Calculated properties

Calculations on In3Ga2As4Sb (11-20) (space group No. 160) (film thickness 8.5 Å) with DFT (PBEsol) yield an ionization potential of 4.88 eV.